{"compound": "Mg3Y3Cu2Ga", "space_group": "P31m", "system": "neutral Ga-on-Mg antisite, 27-atom cell", "method": "r2SCAN", "density of states within about 0.4 eV of the Fermi level [states/eV per atom]": 0.625}
{"compound": "monoclinic C2N4Ti5V", "space_group": "Cm, monoclinic", "method": "LDA", "density of states within about 0.4 eV of the Fermi level [states/eV per atom]": 0.390}
{"compound": "cubic scandium gallium oxide Sc3GaO", "space_group": "Pm-3m, cubic", "method": "r2SCAN", "density of states within about 0.4 eV of the Fermi level [states/eV per atom]": 0.630}
{"compound": "tetragonal lanthanum palladium indium germanide La2Pd4InGe3", "space_group": "P-4m2, tetragonal", "system": "neutral interstitial oxygen, 30-atom cell", "method": "HSE06", "density of states within about 0.4 eV of the Fermi level [states/eV per atom]": 0.392}
{"compound": "monoclinic Y-Cu-Al compound YCuAl2", "space_group": "C2/m, monoclinic", "system": "neutral interstitial oxygen, 36-atom cell", "method": "PBEsol+U", "density of states within about 0.4 eV of the Fermi level [states/eV per atom]": 0.479}
{"compound": "trigonal Zr-Ru-Bi compound Zr6RuBi2", "space_group": "P31m, trigonal", "system": "neutral ruthenium-on-bismuth antisite, 27-atom cell", "method": "vdW-DF2", "density of states within about 0.4 eV of the Fermi level [states/eV per atom]": 1.024}
{"compound": "rhombohedral scandium hafnium nitride Sc2HfN2", "space_group": "R-3m, rhombohedral", "system": "neutral vacant nitrogen site, 35-atom cell", "method": "PBEsol", "density of states within about 0.4 eV of the Fermi level [states/eV per atom]": 0.612}
{"compound": "tetragonal tin germanide SnGe", "space_group": "P-4m2, tetragonal", "system": "neutral vacant germanium site (next to 4 Sn), 32-atom cell", "method": "HSE06", "density of states within about 0.4 eV of the Fermi level [states/eV per atom]": 0.181}